{"compound": "CaP (calcium monophosphide)", "space_group": "P-62m", "system": "C atom occupying a P lattice site, at (0, 0, 0.3) on a 2e lattice site", "method": "r²SCAN with HSE06 band edges", "spectral width of the emission at T = 300 K (h⁺ capture, initial q = -1) [eV]": 0.34}
{"compound": "M'-yttrium tantalate", "space_group": "P2/c", "system": "Mg atom occupying an Y lattice site", "method": "DD-RSH-CAM", "(3+/2+) level relative to the valence band maximum [eV]": 1.20, "(3+/2+) level's depth below the conduction band minimum [eV]": 5.73}